[r2SCAN] Zr₃V₂NbN₆ (zirconium vanadium niobium nitride) (P3m1): volume = 10.7 Å³ per atom
[PBEsol+D3(BJ)] Ba₂AuAs (barium gold arsenide) (Fm3̄m) (remark: without LO-TO splitting): highest zone-center phonon = 119 cm⁻¹
[HSE06] Sn₄GeSi₃ (R3m), +6.75% shear strain between [1-100] and [0001]: calculated band gap = 0.00 eV
[HSE06] BaSrTe₂ (barium strontium telluride) (P4/mmm), +2% uniaxial strain along [001], other dimensions held: calculated smallest direct gap = 2.446 eV
[PET-OMat-S (machine-learned potential)] IrWO₅ (iridium tungsten oxide) (I4mm) (remark: without LO-TO splitting): highest zone-center phonon = 941 cm⁻¹
[HSE06] Ga₄BAs₅ (R3m), +1% uniaxial strain along [11-20], other dimensions held: calculated smallest direct gap = 0.571 eV, energy relative to the unstrained cell = 0.980 meV/atom, uniaxial stress, positive in tension = 1.478 GPa
[PBEsol] Hf₄C₃O (Cmmm): volume = 12.1 Å³ per atom
[PBEsol+D3(BJ)] Na₂MgCdAs₂ (sodium magnesium cadmium arsenide) (P4̄m2): calculated band gap = 0.43 eV
[HSE06] AgGaCl₃Br (P1), +1% uniaxial strain along [100]: lattice constant a = 6.198 Å, lattice constant c = 6.727 Å, density = 2.992 g/cm³, mean distance to the nearest neighbour = 2.293 Å, shortest distance from Cl to its first shell of neighbours = 2.194 Å, longest distance from Cl to its first shell of neighbours = 2.196 Å
[PBEsol] ScHf₃Ta₂ intermetallic (P6̄2m) (remark: doubtful: the cell is unstable against strain in DFT): elastic constant C11 = 75.95 GPa, elastic constant C12 = 193.3 GPa, elastic constant C13 = 92.01 GPa, elastic constant C33 = 215.7 GPa, elastic constant C44 = 29.12 GPa
[mBEEF] TaRu3 (P63/mmc): volume = 14.2 Å³ per atom
[PET-OMat-S (machine-learned potential)] In2Ga2AlP5 (I-4m2): elastic constant C44 = 50.80 GPa, Poisson's ratio (Hill average) = 0.264, Vickers hardness (empirical estimate) = 5.883 GPa, longitudinal speed of sound in a polycrystal = 5.520 km/s, transverse speed of sound in a polycrystal = 3.127 km/s, elastic Debye temperature = 364.2 K
[PBEsol] Mg₄HgTe₅ (magnesium mercury telluride) (R3m): formation energy = -0.69 eV per atom
[HSE12s] LuRhPt intermetallic (Imma): density of states within about 0.2 eV of the Fermi level = 0.701 states/eV per atom
[r2SCAN] MgCd3S2Te2 (Fmm2): static dielectric constant = 9.4
[SevenNet-l3i5 (machine-learned potential)] CaLiScIn (F-43m): volume = 25.0 Å³ per atom
[MS2] SrAg₂Al₃ intermetallic (P6/mmm): density of states within about 0.2 eV of the Fermi level = 0.298 states/eV per atom
[MACE-MPA-0 (machine-learned potential)] Cs₄OBrI (I4mm): volume = 45.8 Å³ per atom
[BEEF-vdW] Al₈N₅P₃ (P3m1): density of states within about 0.4 eV of the Fermi level = 0.041 states/eV per atom
[HSE06+D3(BJ)] TaWS₃Te (P3m1): bulk modulus = 72 GPa
[r2SCAN] Ba₂NbSnO₆ (barium niobium tin oxide) (P4/mmm): elastic constant C33 = 233.2 GPa, elastic constant C44 = 82.46 GPa, Poisson's ratio (Hill average) = 0.172, longitudinal speed of sound in a polycrystal = 5.643 km/s, transverse speed of sound in a polycrystal = 3.553 km/s, elastic Debye temperature = 480.5 K
[PET-MAD-S 1.6+D3(BJ) (machine-learned potential)] HgZn₅Te₆ (mercury zinc telluride) (P3m1): elastic constant C44 = 18.56 GPa, Poisson's ratio (Hill average) = 0.302, longitudinal speed of sound in a polycrystal = 3.531 km/s, transverse speed of sound in a polycrystal = 1.879 km/s, elastic Debye temperature = 203.4 K
[r2SCAN] Mg₂Hg₄Te₅Se (Cm): electron effective mass = 0.06 electron masses
[MACE-MPA-0 (machine-learned potential)] Ag2CuAsTe4 (I-4): elastic constant C44 = 10.69 GPa, Poisson's ratio (Hill average) = 0.387, longitudinal speed of sound in a polycrystal = 2.896 km/s, transverse speed of sound in a polycrystal = 1.243 km/s, elastic Debye temperature = 133.6 K